Simulation summary

Al2AsBi (space group I-42d) | PBEsol | volume per atom: 27.0 A^3/atom
cubic SnCuGe (space group F$\bar{4}$3m) | HSE06 (remark: doubtful: it includes the strain energy of another functional's geometry) | E$_{f}$: 0.15 eV/atom
tetragonal ordered Cd$_{0.25}$Hg$_{0.5}$Zn$_{0.25}$Te (space group P$\bar{4}$m2), +2% biaxial strain in the (110) plane | GW (G0W0@HSE06) | calculated minimum direct band gap: 0.744 eV
ScPdGa (space group P-6m2) | r2SCAN | lowest zone-center optical phonon frequency (negative if imaginary): 105.8 1/cm
rock salt strontium monotelluride (space group Fm$\bar{3}$m) | LDA (remark: doubtful: it includes the strain energy of another functional's geometry) | E$_{f}$: -1.76 eV/atom
rhombohedral Ta$_{2}$CuAl$_{3}$ (space group R$\bar{3}$m) | r2SCAN | volume per atom: 14.8 A^3/atom
trigonal HfZr$_{2}$C$_{3}$ (space group P3m1), -0.8% biaxial strain in the (0001) plane | HSE06 | lowest zone-center optical phonon frequency (negative if imaginary): 72.02 1/cm
rhombohedral In$_{3}$Ti$_{3}$AlAs$_{7}$ (space group R3m) | PBEsol | E$_{f}$: -0.22 eV/atom
trigonal Sc$_{3}$C$_{2}$ (space group P$\bar{3}$m1) | r2SCAN+SOC | volume per atom: 16.7 A^3/atom
rhombohedral In$_{7}$N$_{2}$P$_{4}$As (space group R3m), -2.25% uniaxial strain along [11-20] | HISS | elastic strain energy: 3.414 meV/atom | tension-positive uniaxial stress: -2.204 GPa
rhombohedral CdGaSbTe (space group R3m) | PET-MAD-S 1.6 (machine-learned potential) | lowest zone-center optical phonon frequency (negative if imaginary): 38.18 1/cm | directionally averaged lattice thermal conductivity κ$_{L}$ at 300 K: 7.760 W/m-K | in-plane (⊥ c) lattice thermal conductivity at 300 K: 8.103 W/m-K | lattice contribution to the c-axis thermal conductivity at 300 K: 7.075 W/m-K | orientation-averaged phonon thermal conductivity at 300 K for isotopically pure material: 7.931 W/m-K
rhombohedral ordered Mg$_{0.75}$Zn$_{0.25}$Se$_{0.5}$Te$_{0.5}$ (space group R3m) | PET-OMat-S (machine-learned potential) | volume per atom: 29.5 A^3/atom
cubic ordered BaZr$_{0.5}$Ti$_{0.5}$O$_{3}$ (space group Fm$\bar{3}$m) | HSE06 | calculated minimum direct band gap: 3.873 eV
tetragonal GaAl$_{2}$As$_{2}$Sb (space group I$\bar{4}$m2), +0.75% uniaxial strain along [100] | DD-r2SCANH | calculated energy band gap: 1.64 eV
cubic CoZn (space group Pm$\bar{3}$m) | AM05 (remark: doubtful) | net magnetization: 0.30 μB/atom
rhombohedral Ti$_{2}$Ge$_{5}$C$_{7}$ (space group R3m), +2.4% biaxial strain in the (0001) plane, other dimensions held | r2SCAN+D3(BJ)-ATM | calculated energy band gap: 1.16 eV